Simulation summary

Formula & Symmetry & System & Functional & Remark & Residual electrical resistivity [μΩ·cm] & Residual resistivity per unit defect concentration [μΩ cm per % of sites] \\
\hline
TiSi2 & Fddd & random distribution of Ge on the Si sublattice, 11.9 defects per 100 lattice sites, i.e. 18% of the Si sublattice, static lattice, directionally averaged & LDA + Kubo-Greenwood on PBEsol geometries & not checked against measurements; over 15% unsure, as the sampled cells differ; the extrapolation to zero broadening is over 20% unsure; may be somewhat high, as the method gives the perfect crystal a resistivity too & 4.3 & 0.36 \\